Calculated properties

| Formula | Space group | System | Method | Substitutional energy [eV] |
|---|---|---|---|---|
| indium(II) telluride | Fm-3m, #225 | Si-on-In substitution (SiIn), 1-in-16 replacement | SevenNet-0 (machine-learned potential) | 1.1 |